Formula	Space group	Case	Functional	Remark	Result
Hf3SSe5	P3m1, #156	at 1 GPa	PET-OMAD-S+D3(BJ) (machine-learned potential)	without LO-TO splitting	highest Γ-point phonon frequency 314 cm⁻¹
KMgScN2	P-4m2	+2.4% uniaxial strain along [001], other dimensions held	AM05	-	wavenumber of the lowest-lying optical phonon at the Brillouin zone centre (negative if imaginary) 51.45 cm⁻¹
SiGe	P6_3/mmc, #194	-	LAK	-	density of electronic states g(E) within roughly 0.2 eV on either side of the Fermi level 0.332 states/eV per atom
In2Al4N5P	P3m1, #156	-	PET-MAD-S 1.6 (machine-learned potential)	-	modulus of rigidity (Hill average) 60.09 GPa; VRH Young's modulus 159.4 GPa; c11 239.6 GPa; c12 103.1 GPa; c13 99.05 GPa; c33 300.1 GPa